L21 TiFe₂Sn, +3.6% shear deformation between [001] and [110]; r2SCAN; calculated VBM–CBM gap 0.26 eV
tetragonal Ga2 In5 Sb7 in #119; PBEsol+D3(BJ); calculated VBM–CBM gap 0.00 eV